DFT results

According to HSE06, AgO<sub>2</sub>Pd (space group Pmna, orthorhombic) has a sizes of the largest moments within atomic spheres (Ag) of 0.44 μB.

At the HSE06 level, MnGe(SO4)3 (space group R3c) shows a sizes of the largest moments within atomic spheres (Mn) of 4.28 μB.

According to HSE06, LaMo<sub>2</sub>O<sub>6</sub> (space group P2<sub>1</sub>, monoclinic) has a sizes of the largest moments within atomic spheres (Mo) of 1.02 μB.

At the HSE06 level, rutile VO2 (space group P42/mnm) shows a sizes of the largest moments within atomic spheres (V) of 0.80 μB.